First-principles data

Task: estimate the DFT-LDA result for lunar caustic (AgNO3) (R-3c) (remark: doubtful: it includes the strain energy of another functional's geometry).
Answer: structural energy difference relative to the R3c form 0.020 meV per atom